Computed values

With r2SCAN, we obtain for ZrCo2Zn (I4/mmm) (on the lattice of VCo2Zn) a N(E) within ~0.2 eV of EF of 0.215 states/eV per atom, an average Fermi velocity of 3.996 10⁵ m/s and a maximum local spin moment of 0.000 μB.
With r2SCAN, we obtain for Ga3AsSb2 (P3m1, trigonal) a V/N of 26.8 Å^3/atom.
With PET-OMat-S+D3(BJ) (machine-learned potential), we obtain for Zn6SeSTe4 (I222, orthorhombic) (remark: without LO-TO splitting) a maximum zone-center phonon frequency (no LO-TO splitting) of 272 cm^-1.
Calculations on GaAl2P3 (P3m1, trigonal) (+1% strain applied along the [0001] axis) with GFN1-xTB (tight binding) yield a strain energy of 0.725 meV per atom and a uniaxial stress σ (positive in tension) of 1.120 GPa.
With HSE06, we obtain for Ca4La2AlInO2 (I4/mmm, tetragonal) a bulk modulus B of 60 GPa.
With PBEsol, we obtain for Al2C (P-3m1, trigonal) a V/N of 14.1 Å^3/atom.
With MEAM (force field), we obtain for V5Ni (P2/m, monoclinic) ((001) biaxial strain, ε = +0.5%) a V/N of 13.3 Å^3/atom.
Calculations on SrAu3Zn2 (P6/mmm) with SevenNet-0 (machine-learned potential) (remark: without LO-TO splitting) yield a maximum zone-center phonon frequency (no LO-TO splitting) of 181 cm^-1.
With PBEsol, we obtain for CuNiO2 (C2/m, monoclinic) ((001) biaxial strain, ε = -1%) a N(E) within ~0.2 eV of EF of 0.324 states/eV per atom, an average Fermi velocity of 2.493 10⁵ m/s, a spin polarization around the Fermi energy of 82.33 %, a maximum local spin moment of 1.077 μB, a strain energy of 1.344 meV per atom and a ⟨σ∥⟩ (tension positive) of -2.297 GPa.
With PBEsol, we obtain for LiVCoAl (F-43m, cubic) ((001) biaxial strain, ε = -1.2%) (remark: without LO-TO splitting) a maximum zone-center phonon frequency (no LO-TO splitting) of 540 cm^-1.
With PBEsol, we obtain for In2Ga3Al2P7 (R3m, rhombohedral) (in the In2Ga3Al2As7 lattice) a calculated minimum vertical band gap of 0.460 eV.
With PBEsol, we obtain for V2CuSi (P4/mmm, tetragonal) a ΔEf of -0.30 eV atom⁻¹.
Calculations on Cd3ZnS3Te (R3m, rhombohedral) with BLYP yield a min. optical phonon freq. at Γ (imag. as negative) of 42.94 cm^-1.
With PET-OMat-S (machine-learned potential), we obtain for Sc2MnNbO7 (Cm, monoclinic) a Voigt–Reuss–Hill shear modulus of 42.61 GPa, a VRH Young's modulus of 112.9 GPa, a Hill-averaged Poisson ratio of 0.325, a polycrystalline longitudinal sound velocity of 6.616 km/s, a polycrystalline transverse sound velocity of 3.371 km/s and a Debye temperature derived from elastic moduli of 465.7 K.
Calculations on Si6CSn3Ge2 (C2, monoclinic) with HISS+SOC yield a V/N of 21.2 Å^3/atom.
Calculations on Mg2Hg3SeTe4 (R3m) with vdW-DF-cx (remark: doubtful: it includes the strain energy of another functional's geometry) yield a ΔEf of -0.37 eV atom⁻¹.
Calculations on SrRu3Ga2 (P6/mmm, hexagonal) with PET-OMat-S (machine-learned potential) (remark: without LO-TO splitting) yield a maximum zone-center phonon frequency (no LO-TO splitting) of 278 cm^-1.
Calculations on InGa3NAs3 (Amm2, orthorhombic) with HSE06 yield a N(E) within ~0.2 eV of EF of 0.131 states/eV per atom.
With M06-SX, we obtain for InAlAsSb (Pmm2, orthorhombic) (P = 2 GPa) a calculated minimum vertical band gap of 1.028 eV.
With r2SCAN, we obtain for CdMgZnSSe2 (Cc, monoclinic) a min. optical phonon freq. at Γ (imag. as negative) of 47.91 cm^-1, a direction-averaged optical dielectric constant of 5.301 and a long-wavelength refractive index n∞ averaged over polarisation directions of 2.302.
With optPBE-vdW, we obtain for chalcopyrite zinc tin diarsenide ((001) biaxial strain, ε = -0.5%) a strain energy of 0.343 meV per atom and a ⟨σ∥⟩ (tension positive) of -0.385 GPa.
Calculations on Ti4MoAl3 (I4/mmm) with r2SCAN yield a V/N of 15.9 Å^3/atom.
Calculations on Pt3Al (Pm-3m, cubic) with WC yield a N(E) within ~0.2 eV of EF of 0.668 states/eV per atom and an average Fermi velocity of 3.835 10⁵ m/s.
Calculations on CaIrSn (P4/nmm, tetragonal) with MACE-MPA-0 (machine-learned potential) yield a ΔEf of -0.54 eV atom⁻¹.